DFT results

With HSE03, we obtain for a (100) slab of AlGa$_{2}$N$_{2}$As [Imm2, #44] (3.4 Å film) (remark: doubtful: this k-mesh is coarse for a metal) an ionization potential (IP) of 4.24 eV.